First-principles data

PBEsol+D3(BJ) predicts that C22H18O2 in P-1, No. 2 (at a pressure of 0.5 GPa) (remark: doubtful) has a reciprocal of the direction-averaged inverse hole effective mass of 4.041 m_e.
r²SCAN predicts that Ti2Si5C7 in R3m, No. 160 (-0.75% biaxial strain parallel to (0001)) has a reciprocal of the direction-averaged inverse hole effective mass of 0.851 m_e, a strain energy per atom of 2.009 meV/atom and an average in-plane stress (tensile positive) of -3.788 GPa.
vdW-DF2 predicts that KAuH3 in I4/mmm, No. 139 has a reciprocal of the direction-averaged inverse hole effective mass of 0.357 m_e, a Hill-averaged shear modulus GH of 10.49 GPa, an E_VRH of 26.69 GPa, an elastic stiffness c11 of 30.42 GPa and an elastic stiffness c12 of 17.05 GPa.
r²SCAN predicts that Mg2PbZnSe4 in Pm (remark: doubtful) has a reciprocal of the direction-averaged inverse hole effective mass of 0.506 m_e.